First-principles data

Formula, System, Method, Remark, Result
gas-phase reaction TaCl4(StBu) → TaCl4 + StBu, -, ωB97M-V//PBE0-D3(BJ), not checked against measurements, enthalpy of bond dissociation at 298 K 245.7 kJ/mol; ΔG_rxn at 298 K and 1 bar 189 kJ/mol; ΔG_rxn at 500 K and 1 bar 150 kJ/mol; ΔG_rxn at 700 K and 1 bar 111 kJ/mol
gas-phase reaction GeHEt3 → GeHEt2 + Et, -, r2SCAN-D4//PBE0-D3(BJ), -, enthalpy of bond dissociation at 298 K 287.5 kJ/mol
the gas-phase reaction Fe(CO)4(NCMe) → Fe(CO)4 + MeCN, NCMe: acetonitrile, PBE0-D3(BJ), this method missed its lab check; a ground state's spin is unsure, enthalpy of bond dissociation at 298 K 92.3 kJ/mol; reaction entropy at a temperature of 298 K and a pressure of 1 bar 173 J/(mol K)
gas-phase reaction TiCl → Ti + Cl, -, r2SCAN-D4//PBE0-D3(BJ), a ground state's spin is unsure, enthalpy of bond dissociation at 298 K 492.9 kJ/mol
gas-phase reaction GeH → Ge + H, -, ωB97M-V//PBE0-D3(BJ), -, enthalpy of bond dissociation at 298 K 270.6 kJ/mol; ΔG_rxn at 298 K and 1 bar 248 kJ/mol; ΔG_rxn at 500 K and 1 bar 231 kJ/mol; ΔG_rxn at 700 K and 1 bar 213 kJ/mol
the gas-phase reaction HfCpCl3 → HfCpCl2 + Cl, -, r2SCAN-D4//PBE0-D3(BJ), not checked against measurements, enthalpy of bond dissociation at 298 K 487.5 kJ/mol
gas-phase reaction Cr(PF3)3 → Cr(PF3)2 + PF3, -, r2SCAN-D4//PBE0-D3(BJ), this method missed its lab check; a ground state's spin is unsure, enthalpy of bond dissociation at 298 K 124.3 kJ/mol
gas-phase reaction InMe2(hmds) → InMe2 + hmds, hmds: bis(trimethylsilyl)amido, ωB97M-V//PBE0-D3(BJ), not checked against measurements, enthalpy of bond dissociation at 298 K 353.4 kJ/mol; ΔG_rxn at 298 K and 1 bar 289 kJ/mol; ΔG_rxn at 500 K and 1 bar 245 kJ/mol; ΔG_rxn at 700 K and 1 bar 200 kJ/mol
gas-phase reaction CoCp(CO)(PEt3) → CoCp(PEt3) + CO, -, ωB97M(2)//PBE0-D3(BJ), this method missed its lab check; the functionals disagree widely; far from the other functionals, enthalpy of bond dissociation at 298 K 326.9 kJ/mol
the gas-phase reaction BH2(OEt) → BH2 + OEt, -, ωB97M-V//PBE0-D3(BJ), not checked against measurements, enthalpy of bond dissociation at 298 K 587.4 kJ/mol; ΔG_rxn at 298 K and 1 bar 537 kJ/mol; ΔG_rxn at 500 K and 1 bar 501 kJ/mol; ΔG_rxn at 700 K and 1 bar 465 kJ/mol
the gas-phase reaction Sc(nacnac)3 → Sc(nacnac)2 + nacnac, "nacnac: N,N'-dimethyl-2,4-pentanediiminato", PBE0-D3(BJ), not checked against measurements; the functionals disagree widely, enthalpy of bond dissociation at 298 K 382.3 kJ/mol; reaction entropy at a temperature of 298 K and a pressure of 1 bar 247 J/(mol K)
gas-phase reaction Mo(OtBu)4 → Mo(OtBu)3 + OtBu, -, r2SCAN-D4//PBE0-D3(BJ), not checked against measurements; a ground state's spin is unsure, enthalpy of bond dissociation at 298 K 316.3 kJ/mol
the gas-phase reaction AuMe3(vtms) → AuMe3 + SiMe3(vinyl), vtms: vinyltrimethylsilane, r2SCAN-D4//PBE0-D3(BJ), this method missed its lab check, enthalpy of bond dissociation at 298 K 88.4 kJ/mol
the gas-phase reaction Nb(OEt)5 → Nb(OEt)4 + OEt, -, PBE0-D3(BJ), not checked against measurements, enthalpy of bond dissociation at 298 K 356.8 kJ/mol; reaction entropy at a temperature of 298 K and a pressure of 1 bar 216 J/(mol K)
gas-phase reaction GaCl2Br → GaCl2 + Br, -, PBE0-D3(BJ), not checked against measurements, enthalpy of bond dissociation at 298 K 339.8 kJ/mol; reaction entropy at a temperature of 298 K and a pressure of 1 bar 133 J/(mol K)
gas-phase reaction BMe(NMe2)2 → B(NMe2)2 + Me, -, PBE0-D3(BJ), not checked against measurements, enthalpy of bond dissociation at 298 K 406.0 kJ/mol; reaction entropy at a temperature of 298 K and a pressure of 1 bar 165 J/(mol K)